Computed values

Formula & Case & Theory & Remark & Result \\
\hline
thermal ALD of Rh on Rh(111) using Rh(C$_{2}$H$_{4}$)$_{2}$(acac) and B$_{2}$H$_{6}$ & doses: 10 Pa for 2 s then 100 Pa for 10 s, with 5 s purges, acac: acetylacetonate & a mean-field microkinetic model on optB88-vdW//rev-vdW-DF2 (worse than guessing on published processes) & this model missed its lab check; the model has no sink for the precursor's carbon, so any that stays limits growth; saturation is unsure, as dense layers rebuild the surface; no growth of Rh, with solid B favoured; that may be false, as this functional puts deposition too far uphill & net Rh growth per cycle (200 °C) 0.00 atoms/nm²; net Rh growth per cycle (400 °C) 0.017 atoms/nm² \\
thermal ALD of RhSi on Si-terminated MnP-type RhSi(011) (axes b < a < c) from RhF6, then SiH2Cl2 & doses: 10 Pa for 2 s then 100 Pa for 10 s, with 5 s purges & a mean-field microkinetic model on rev-vdW-DF2 (worse than guessing on published processes) & this model missed its lab check; some by-products' volatility is assumed; saturation is unsure, as dense layers rebuild the surface; by-products leave only because the model's crowding weakens their binding; self-limited growth; the amount may depend on the film's assumed reach & net Rh growth per cycle (400 °C) 6.8 atoms/nm²; net Si growth per cycle (400 °C) 6.9 atoms/nm² \\